[PET-OMat-S (machine-learned potential)] Cu5GaAl4 (P4/mmm): formation energy from the elements = -0.13 eV/atom
[hybrid DFT (HSE06)] barium orthogermanate (#40): computed Eg^dir = 5.259 eV
[evGW@r2SCAN] Na2La2AsCl5 (#139): computed energy gap = 0.53 eV
[r2SCAN+D3(BJ)] ScICl (#1), (001)-plane biaxial strain: +1.5%, cell clamped out of plane: mean NN distance = 2.693 Å, d_min(Cl–first shell) = 2.550 Å, first-shell Cl bond distance (max.) = 2.854 Å